{"formula": "amorphous InGaZnO4 quenched at 3 K/ps", "case": "O atom (bonded to 1 In, 1 Ga and 1 Zn; 2.56 Å from the defect) at an O vacancy holding one H (charge +1; as H on metal; the missing O was bonded to 1 Ga and 2 Zn; nearest metals Ga at 1.5 Å, Zn at 2.0 Å, Zn at 2.6 Å, Ga at 2.9 Å and Ga at 2.9 Å)", "xc": "HSE06 on r2SCAN geometries", "remark": "such values missed their lab check; a learned potential made the glass; includes a lasting rearrangement of the glass", "electric quadrupole coupling constant C_Q of the O-17 nucleus [MHz]": 5.88}
{"formula": "α-cristobalite SiO2(101) with single silanols (one OH per surface Si) at 4.9 per nm²", "case": "reaction O-MoCl4* + H2O + H2O → O-MoCl3(OH)* + HCl + H2O (co-reactant's ligand exchange; following O-H* + MoCl5 → O-MoCl4* + HCl; the grafted Mo is bonded to one O of the surface), A = 1.63 nm² per surface cell", "xc": "transition-state theory on HSE06-D3(BJ)//r2SCAN+rVV10 with a ωB97M-V cluster correction", "remark": "r2SCAN+rVV10 missed its lab check on barriers; the products lie above the transition state; the saddle may be that of another motion", "base-10 logarithm of the rate constant (s⁻¹) at 100 °C, with an intermediate as the initial state": 3.6, "base-10 logarithm of the rate constant (s⁻¹) at 200 °C, with an intermediate as the initial state": 5.9, "base-10 logarithm of the rate constant (s⁻¹) at 300 °C, with an intermediate as the initial state": 7.5, "base-10 logarithm of the rate constant (s⁻¹) at 400 °C, with an intermediate as the initial state": 8.5}